Sr2Au5Al5 (Pmmm), Hg substituting for Al (next to 3 Al and 5 Au), 1 in 10
functional: r²SCAN
substitutional energy: 0.6 eV